First-principles data

Task: estimate the PBEsol result for Al-substituted ZnO in the zinc blende structure, 4.17% of cation sites, charge-balanced by empty cation sites (2.08% of cation sites) (relaxed lattice parameters and positions (zero stress), one Zn45Al2O48 SQS, no configurational averaging) (remark: not checked against measurements).
Answer: total energy difference with respect to the wurtzite phase 14.7 meV per formula unit

Q: What does PBE0-D3(BJ)/SMD//B3LYP-D4 give for Si–O bond cleavage in Si(OH)3-OH by H2O in the aqueous phase (neat H₂O, associative path, 4 added explicit H₂O) (remark: this method missed its lab check)?
A: The Gibbs energy of activation at 25 °C taken as the largest increase from the reactants or any preceding minimum is 82.4 kJ mol⁻¹ and the log10 of the Eyring rate constant per bond (s⁻¹) in pure water at 25 °C is -1.6.

Task: estimate the r²SCAN molecular dynamics result for one impact of a neutral 25 eV Ar atom on Cl-saturated (2×1) dimer surface of Si(100), one Cl per dimer atom, after 3.4 nm⁻² of Cl→F exchange (incident at 0° to the surface normal, trajectory 1.55 Å from F (height 1.5 Å above the top) and 1.89 Å from a top-level Si, 0 K slab, depth zero at the host's highest atom and increasing inward) (remark: one trajectory, not a mean).
Answer: projectile depth at 1.2 fs -4.55 Å, projectile depth at 7.1 fs -3.90 Å, projectile depth at 13 fs -3.26 Å, projectile depth at 19 fs -2.62 Å, projectile depth at 25.2 fs -2.00 Å and projectile depth at 31.8 fs -1.38 Å

Q: What does r²SCAN+rVV10 give for rs-Al0.67Sc0.33N doped with 8.33 cation% Zn and 8.33 anion% O (relaxed lattice parameters and positions (zero stress), one Al28Sc16Zn4N44O4 SQS, no configurational averaging) (remark: not checked against measurements)?
A: The unit-cell dimension a is 4.235 Å.

Task: estimate the LAK on r²SCAN geometries result for a Zn atom (bonded to 4 O; 3.50 Å from the defect) at interstitial H (charge -1; as a hydroxyl; nearest metals Ga at 2.5 Å, Zn at 2.6 Å, Ga at 2.7 Å, Zn at 2.7 Å and Zn at 2.9 Å) in amorphous Ga-Zn oxide (Ga:Zn = 2:1) (remark: such values missed their lab check; a learned potential made the glass; metals trap two of the electrons; includes a lasting rearrangement of the glass).
Answer: ⁶⁷Zn quadrupole coupling constant (C_Q) 10.9 MHz

Task: estimate the LAK on r²SCAN geometries result for an O atom (bonded to 3 In and 1 Zn at 2.09 to 2.33 Å) in amorphous oxide with a metal composition of In:Ga:Zn = 10:1:1 (sample 5, generated by quenching, no defect introduced) (remark: such values missed their lab check; a learned potential made the glass).
Answer: C_Q(¹⁷O) -4.20 MHz

Task: estimate the PBEsol ΔSCF on r²SCAN+rVV10 geometries result for a C atom (in C2H5Ga; bonded to 3 H and C) of reacted GaEt3 (split into C2H5Ga (on Ta), C2H5 (on Ta), C2H4 (on Ta) and H (on Ta)) on Ta(110) (clean surface) (surface coverage 0.81 nm⁻²) (remark: its lab check passed, but had no case like this; other products may be lower; the hole is probably overscreened in this small cell; a charge-transfer final state, so the main line may lie higher).
Answer: EB(C 1s) (EF = 0, calibrated to one experimental line) 284.89 eV

Task: estimate the r²SCAN ΔSCF on HSE06 geometries result for an O atom (bonded to 1 H at 0.97 Å, 2 Al at 1.90 to 1.92 Å and 1 Zn at 2.22 Å; bonded to the added H; 0.4 Å into the amorphous Al2O3 from the interface) at N on O's site with added H (charge +5; spin moment 1 μB; 1.1 Å into the amorphous InGaZn4O7 from the interface) in a stack of non-crystalline Al2O3 layer over a non-crystalline InGaZn4O7 underlayer (remark: atoms' shifts narrowly missed their lab check; one small model of the interface; the mean of any spin-split line; includes a wider rearrangement of the stack; atoms move off their sites).
Answer: O 1s BE shift vs. the same atom without the defect 2.71 eV